| crystal | system | functional | remark | result |
|---|---|---|---|---|
| gaseous Ta(NH2) | name: amidotantalum | ωB97M-V//ωB97X-D3(BJ) | - | Ta 5d AO contribution to the excess-electron MO (optimized anion) 99 %; rms radius of the added electron's orbital at the anion equilibrium geometry 1.5 angstrom |
| gaseous TaO(NH2) | name: amidooxotantalum | ωB97M-V//ωB97X-D3(BJ) | - | Ta 5d AO contribution to the excess-electron MO (optimized anion) 60 %; Ta 6s AO contribution to the excess-electron MO (optimized anion) 17 %; O 2p AO contribution to the excess-electron MO (optimized anion) 4 %; fraction of the relaxed anion's excess-electron orbital outside the occupied free-atom shells 14 %; rms radius of the added electron's orbital at the anion equilibrium geometry 1.8 angstrom |
| gaseous TaCl5(NMe3) | name: pentachloro(trimethylamine)tantalum | ωB97M-V//ωB97X-D3(BJ) | - | Ta 5d AO contribution to the excess-electron MO (optimized anion) 71 %; Cl 3p AO contribution to the excess-electron MO (optimized anion) 23 %; fraction of the relaxed anion's excess-electron orbital outside the occupied free-atom shells 7 %; rms radius of the added electron's orbital at the anion equilibrium geometry 1.7 angstrom |
| gaseous Ta(SiMe3)F4 | name: tetrafluoro(trimethylsilyl)tantalum | ωB97M-V//ωB97X-D3(BJ) | - | Ta 5d AO contribution to the excess-electron MO (optimized anion) 70 %; F 2p AO contribution to the excess-electron MO (optimized anion) 13 %; Ta 6s AO contribution to the excess-electron MO (optimized anion) 4 %; fraction of the relaxed anion's excess-electron orbital outside the occupied free-atom shells 7 %; rms radius of the added electron's orbital at the anion equilibrium geometry 1.6 angstrom |
| gaseous TaH2F | name: fluorodihydridotantalum | ωB97M-V//ωB97X-D3(BJ) | a ground state's spin is unsure | Ta 5d AO contribution to the excess-electron MO (optimized anion) 78 %; Ta 6s AO contribution to the excess-electron MO (optimized anion) 5 %; fraction of the relaxed anion's excess-electron orbital outside the occupied free-atom shells 12 %; rms radius of the added electron's orbital at the anion equilibrium geometry 1.7 angstrom |
| gaseous TaCl2Br3 | name: tribromodichlorotantalum | ωB97M-V//ωB97X-D3(BJ) | - | Ta 5d AO contribution to the excess-electron MO (optimized anion) 68 %; Br 4p AO contribution to the excess-electron MO (optimized anion) 18 %; Cl 3p AO contribution to the excess-electron MO (optimized anion) 8 %; fraction of the relaxed anion's excess-electron orbital outside the occupied free-atom shells 6 %; rms radius of the added electron's orbital at the anion equilibrium geometry 1.8 angstrom |
| gaseous Ta(NtBu)(NH2) | name: amido(tert-butylimido)tantalum | ωB97M-V//ωB97X-D3(BJ) | - | Ta 5d AO contribution to the excess-electron MO (optimized anion) 89 %; Ta 6s AO contribution to the excess-electron MO (optimized anion) 8 %; rms radius of the added electron's orbital at the anion equilibrium geometry 1.5 angstrom |
| gaseous TaO2F | name: fluorodioxotantalum | ωB97M-V//ωB97X-D3(BJ) | - | Ta 5d AO contribution to the excess-electron MO (optimized anion) 43 %; Ta 6s AO contribution to the excess-electron MO (optimized anion) 42 %; fraction of the relaxed anion's excess-electron orbital outside the occupied free-atom shells 10 %; rms radius of the added electron's orbital at the anion equilibrium geometry 1.6 angstrom |
| gaseous TaCpCl4 | name: tetrachloro(cyclopentadienyl)tantalum | ωB97M-V//ωB97X-D3(BJ) | - | Ta 5d AO contribution to the excess-electron MO (optimized anion) 64 %; Cl 3p AO contribution to the excess-electron MO (optimized anion) 20 %; C 2p AO contribution to the excess-electron MO (optimized anion) 9 %; fraction of the relaxed anion's excess-electron orbital outside the occupied free-atom shells 6 %; rms radius of the added electron's orbital at the anion equilibrium geometry 1.8 angstrom |
| gaseous TaCl2Br | name: bromodichlorotantalum | ωB97M-V//ωB97X-D3(BJ) | - | Ta 5d AO contribution to the excess-electron MO (optimized anion) 83 %; Cl 3p AO contribution to the excess-electron MO (optimized anion) 12 %; fraction of the relaxed anion's excess-electron orbital outside the occupied free-atom shells 5 %; rms radius of the added electron's orbital at the anion equilibrium geometry 1.5 angstrom |
| gaseous TaF5(PMe3) | name: pentafluoro(trimethylphosphine)tantalum | ωB97M-V//ωB97X-D3(BJ) | - | Ta 5d AO contribution to the excess-electron MO (optimized anion) 66 %; F 2p AO contribution to the excess-electron MO (optimized anion) 17 %; fraction of the relaxed anion's excess-electron orbital outside the occupied free-atom shells 9 %; rms radius of the added electron's orbital at the anion equilibrium geometry 1.6 angstrom |
| gaseous Ta(vinyl)Cl4 | name: tetrachloro(vinyl)tantalum | ωB97M-V//ωB97X-D3(BJ) | - | Ta 5d AO contribution to the excess-electron MO (optimized anion) 70 %; Cl 3p AO contribution to the excess-electron MO (optimized anion) 17 %; C 2p AO contribution to the excess-electron MO (optimized anion) 6 %; fraction of the relaxed anion's excess-electron orbital outside the occupied free-atom shells 6 %; rms radius of the added electron's orbital at the anion equilibrium geometry 1.8 angstrom |
| gaseous TaF3Cl2 | name: dichlorotrifluorotantalum | ωB97M-V//ωB97X-D3(BJ) | - | Ta 5d AO contribution to the excess-electron MO (optimized anion) 68 %; Cl 3p AO contribution to the excess-electron MO (optimized anion) 15 %; F 2p AO contribution to the excess-electron MO (optimized anion) 8 %; fraction of the relaxed anion's excess-electron orbital outside the occupied free-atom shells 9 %; rms radius of the added electron's orbital at the anion equilibrium geometry 1.6 angstrom |
| gaseous TaCl3(OH) | name: trichloro(hydroxo)tantalum | ωB97M-V//ωB97X-D3(BJ) | spin-contaminated | Ta 5d AO contribution to the excess-electron MO (optimized anion) 71 %; Ta 6s AO contribution to the excess-electron MO (optimized anion) 26 %; rms radius of the added electron's orbital at the anion equilibrium geometry 1.6 angstrom |
| gaseous TaF5(AsH3) | name: (arsine)pentafluorotantalum | ωB97M-V//ωB97X-D3(BJ) | - | Ta 5d AO contribution to the excess-electron MO (optimized anion) 64 %; F 2p AO contribution to the excess-electron MO (optimized anion) 18 %; H 1s AO contribution to the excess-electron MO (optimized anion) 6 %; fraction of the relaxed anion's excess-electron orbital outside the occupied free-atom shells 10 %; rms radius of the added electron's orbital at the anion equilibrium geometry 1.7 angstrom |
| gaseous TaF5(PH3) | name: pentafluoro(phosphine)tantalum | ωB97M-V//ωB97X-D3(BJ) | - | Ta 5d AO contribution to the excess-electron MO (optimized anion) 61 %; F 2p AO contribution to the excess-electron MO (optimized anion) 17 %; H 1s AO contribution to the excess-electron MO (optimized anion) 8 %; fraction of the relaxed anion's excess-electron orbital outside the occupied free-atom shells 10 %; rms radius of the added electron's orbital at the anion equilibrium geometry 1.7 angstrom |